DFT results

crystal	functional	C-H distance in the transition state (breaking bond) [Å]	magnitude of the transition state's imaginary frequency (rigid slab) [cm-1]	net Bader charge on the adsorbate in the transition state [e]	zero-point correction to the forward barrier [eV]
reaction Rh(EtCp)* → Rh(cyclo[C(CHCH3)CHCHCHCH])* + H* on Rh(100)	rev-vdW-DF2	1.84	358	0.15	-0.21